A (10-10) surface slab of MnBi (thickness ≈ 11 Å) was studied in WC, where its net magnetization equals 1.78 μB per atom.
FeCoB2 [Amm2] was studied in r2SCAN meta-GGA, where its net magnetization equals 0.28 μB per atom.
In experiments on Ni (Fm-3m), the saturation moment per atom is 0.604 μB (fcc, 0 K). Ni was studied in rSCAN, where its net magnetization equals 0.71 μB per atom.
K3RbNi2O4 [Amm2] was studied in HSE06 hybrid DFT, where its net magnetization equals 0.40 μB per atom.